Q: What does MGGAC give for PuPt5 in R3m?
A: The net magnetization is 0.00 Bohr magnetons per atom.

Task: estimate the TM result for Ga2CrTeO8 in Cmmm.
Answer: net magnetization 0.17 Bohr magnetons per atom

Task: estimate the r2SCAN result for GdCuAl4Ge2 in R-3m.
Answer: net magnetization 0.89 Bohr magnetons per atom

Task: estimate the r2SCAN result for Eu2STe in P4/mmm.
Answer: net magnetization 3.50 Bohr magnetons per atom

Task: estimate the vdW-DF-cx result for Ba2LaRuO6 in R-3.
Answer: net magnetization 0.30 Bohr magnetons per atom

Q: What does PBEsol give for PdNi2 in P-3m1 (remark: doubtful)?
A: The net magnetization is 0.56 Bohr magnetons per atom.

Task: estimate the SCAN result for La2FeCoO6 in R-3.
Answer: net magnetization 0.50 Bohr magnetons per atom

Q: What does TASK give for C8H32B6CrO2 in P21/c (remark: not the ground state; doubtful: the run may have ended in a false, metastable or unconverged electronic or spin state)?
A: The net magnetization is 0.04 Bohr magnetons per atom.

Q: What does PBEsol give for GdAu6Si2 in P4/mmm?
A: The net magnetization is 0.77 Bohr magnetons per atom.

Q: What does r2SCAN give for Yb2Eu2Bi2O in I4/mmm (+1.5% biaxial strain in the (001) plane) (remark: 4f moments left out)?
A: The net magnetization is 2.00 Bohr magnetons per atom.

Task: estimate the r2SCAN result for LaCoGe in P4/nmm (-2.25% biaxial strain in the (001) plane, other dimensions held) (remark: doubtful: it relaxed to a cell whose proportions differ from the given one's by over 8%).
Answer: net magnetization 0.34 Bohr magnetons per atom

Q: What does LDA give for TiIn2AlO6 in R3 (+2% biaxial strain in the (0001) plane)?
A: The net magnetization is 0.07 Bohr magnetons per atom.

Q: What does HSE12s give for HfFePd6 in P4/mmm?
A: The net magnetization is 0.57 Bohr magnetons per atom.

Task: estimate the WC result for TiNiSi2 in Pmmm (on the lattice of TiPtSi2).
Answer: net magnetization 0.00 Bohr magnetons per atom

Q: What does SCAN+rVV10 give for CrSeS in P3m1 (on the lattice of VSeS)?
A: The net magnetization is 0.79 Bohr magnetons per atom.

Q: What does HSEsol give for FeCo2Ni9 in P4/mmm (at 8 GPa)?
A: The net magnetization is 1.18 Bohr magnetons per atom.